DFT results

When La<sub>2</sub>Ti<sub>2</sub>O<sub>7</sub> (C2/m) (calculated at 600 K) is calculated with r2SCAN, the lattice thermal conductivity is 2.1 W/(m K), the isotopically pure κ<sub>ph</sub> is 2.1 W/(m K), the lattice thermal conductivity at a crystallite size of 100 nm is 1.9 W/(m K), the lattice thermal diffusivity is 0.89 mm²/s, the constant-volume heat capacity is 2.33 MJ/(m³ K) and the heat-capacity-weighted phonon–phonon linewidth in per cent of frequency is 6.9. When Ti<sub>2</sub>TeSe<sub>6</sub> (C2/m) is calculated with r²SCAN+SOC (remark: The undoped crystal's own electrons and holes change the coefficient by 10 μV/K or more up to 10¹⁹ per cm³ at 300 K, up to 10²⁰ at 600 K and up to 10²⁰ at 900 K, and the second set's often at heavier doping and lower temperature too. Those values hang on the gap, and on giving electrons and holes the same relaxation time. r2SCAN usually makes a gap too narrow. HSE06 gives these bands a gap of 0.38 eV), the intrinsic S at T = 300 K (DOS scattering model) is 108 μV/K, the intrinsic S at T = 600 K (DOS scattering model) is 88 μV/K and the intrinsic S at T = 900 K (DOS scattering model) is 73 μV/K. When MgZn7O8 (Cm) is calculated with r²SCAN+SOC, the σ/τ (undoped, best-conducting axis, 900 K) is 0.00070 ×10¹⁸ per Ω m s, the undoped electrical conductivity over relaxation time along the second principal axis at 900 K is 0.00069 ×10¹⁸ per Ω m s and the undoped electrical conductivity over relaxation time along the third principal axis at 900 K is 0.00069 ×10¹⁸ per Ω m s. We ran r²SCAN+U+rVV10 on CsMnI<sub>3</sub> (P6<sub>3</sub>/mmc) and found that its nearest-neighbour bond length d(Mn–I) is 2.91 Å and its nearest-neighbour bond length d(Cs–I) is 4.08 Å. We ran r2SCAN on wurtzite BeTe (P6<sub>3</sub>mc) (calculated at 300 K) and found that its wavenumber below which modes carry 50% of the heat in a polycrystal with 100 nm grains is 97 cm-1 and its wavenumber below which modes carry 90% of the heat in a polycrystal with 100 nm grains is 134 cm-1. We ran r²SCAN+U on In2V2O7 (Fd-3m) (remark: has imaginary modes; without LO-TO splitting) and found that its top zone-centre optical mode is 780 cm-1. We ran HSE06+SOC on Rb<sub>5</sub>InPb<sub>8</sub> (R-3m) and found that its intrinsic S at T = 300 K (DOS scattering model) is -527 μV/K, its intrinsic S at T = 600 K (DOS scattering model) is -174 μV/K and its intrinsic S at T = 900 K (DOS scattering model) is -57 μV/K. When Ba<sub>3</sub>VO<sub>6</sub> (Cmc2<sub>1</sub>) is calculated with r2SCAN, the magnetic moment is 0.10 μ_B/atom.